DD-PBE0 on HSE06 geometries predicts that the complex formed by a N monovacancy and an interstitial H atom in Al1 N1 (charge -1, spin 1/2, about C1 symmetry, nucleus: Al with 3 N at 1.90 to 1.94 Å, 3.07 Å from the atom with the most spin) has a ²⁷Al nuclear quadrupole coupling constant (NQCC) of 3.86 MHz and a spin-up minus spin-down electron count in the atom's Voronoi cell of 0.162 electrons.
HSE06 predicts that Ge replacing Al in α-Al₂O₃ in R3̄c (charge -2, spin 1/2, about C3 symmetry, nucleus: Al with 6 O at 1.84 to 2.00 Å, 4.52 Å from the atom with the most spin, mean of 3 alike) (remark: this charge is never the stable one) has a ²⁷Al nuclear quadrupole coupling constant (NQCC) of 2.46 MHz, an asymmetry parameter η of 0.24, a spin-up minus spin-down electron count in the atom's Voronoi cell of 0.002 electrons, a spin-up minus spin-down s occupation in the atom's PAW sphere of 0.001 electrons and a net p-electron spin within the atom's projector augmented-wave sphere of 0.001 electrons.